Calculated properties

| compound | space group | system | theory | calculated direct gap E_g,dir [eV] |
|---|---|---|---|---|
| LuZnPO | R-3m | +2.4% uniaxial strain along [0001], other dimensions held | DFT (PBEsol) | 0.788 |